Calculated properties

At the DFT-r2SCAN level, Hf2TaFe (P4/mmm) shows a main component Vzz of the EFG tensor at Hf of 1.18 ×10²¹ V/m², an EFG asymmetry parameter η at the Hf site of 0.00, a magnitude of e²qQ/h at the Hf site of 96.3 MHz, a highest NQR transition frequency for Hf of 20.6 MHz, a main component Vzz of the EFG tensor at Ta of 4.14 ×10²¹ V/m² and an EFG asymmetry parameter η at the Ta site of 0.00. At the DFT-r2SCAN level, monoclinic double perovskite MoCaSr2O6 shows a ⟨q_Bader⟩(Sr) of 1.63 e, a ⟨q_Bader⟩(Ca) of 1.57 e, a ⟨q_Bader⟩(Mo) of 2.89 e and a ⟨q_Bader⟩(O) of -1.29 e. At the DFT-r2SCAN level, cubic Al2PtTi3C (Fd-3m) shows a shear elastic modulus of 105 GPa, a Young's modulus of 263 GPa, a Poisson ratio of 0.26, a mass density of 6.88 g/cc, a hydrostatic bulk modulus of 180 GPa and an AU of 0.02. According to DFT-r2SCAN, rhombohedral ZnAuPtY (R3m) has a ΔHf of -0.84 eV per atom.